Formula	Space group	Method	Volume [Å³/atom]
MgZnSe2	I-42d	DFT-r2SCAN	24.5
TiNi6Cu	No. 123	DFT-r2SCAN	11.1